Calculated properties

## a-As2Se3, one NO molecule
r²SCAN+rVV10 results
remark: not checked against measurements; a learned potential made the glass; the search can miss sites where the gas takes an electron or reacts; in some cells a lower path may be missing, or what the saddle joins is unconfirmed, or the gas is partly an ion, which semilocal DFT favours, or the gas only turns or shifts at the saddle, or the barrier is only a lower bound for its path
median Ea for permeation (highest transition state on the easiest route through the glass vs. the free gas, n = 5 cells): 0.44 eV
permeation activation energy EP including zero-point energy (highest point of the easiest path across the glass, gas-phase reference, 5-cell median): 0.47 eV
median of ETS − E_min for diffusion over 5 cells (TS: highest point of the easiest path through the glass, min: lowest-energy site): 0.80 eV
migration energy Em including zero-point energy (highest point of the easiest path across the glass, relative to the most stable site, 5-cell median): 0.80 eV

## a-TiSi2O6, one NH3 molecule, at one cell's bottleneck, in a ring of 3 Ti, 6 Si and 9 O atoms, centred 2.25 Å from the nearest atom of the undisturbed glass, closest contact H to O 1.79 Å
r²SCAN+rVV10 results
remark: not checked against measurements; a learned potential made the glass; bonds of the glass change; counted from a lower form of the glass; a lower path may be missing
activation energy for permeation, from the gas phase to the top of the easiest path through the glass: 0.32 eV
Ea for diffusion (highest transition state on the easiest route through the glass vs. the most stable site): 1.70 eV
ZPE-corrected minus uncorrected permeation barrier: 0.12 eV

## Si52N56H16 model of Si-rich a-SiN:H with 13% hydrogen content, one NH3 molecule
PBE0-D3(BJ) on r²SCAN+rVV10 geometries results
remark: not checked against measurements; the glass is a bond-switching model; for the intact gas, which may also react with the glass; in some cells the gas only turns or shifts at the saddle, or a lower path may be missing, or the gas reacts beyond the saddle, or one of the path's saddles is unconfirmed, so the barrier may be too low
median Ea for permeation (highest transition state on the easiest route through the glass vs. the free gas, n = 5 cells): 2.91 eV
median of ETS − E_min for diffusion over 5 cells (TS: highest point of the easiest path through the glass, min: lowest-energy site): 3.55 eV

## amorphous GeSe2, one H2O molecule, at one cell's bottleneck, centred 2.05 Å from the nearest atom of the undisturbed glass, closest contact H to Se 2.26 Å
r²SCAN on r²SCAN+rVV10 geometries results
remark: not checked against measurements; a learned potential made the glass; a lower path may be missing
activation energy for permeation, from the gas phase to the top of the easiest path through the glass: 0.42 eV
Ea for diffusion (highest transition state on the easiest route through the glass vs. the most stable site): 0.80 eV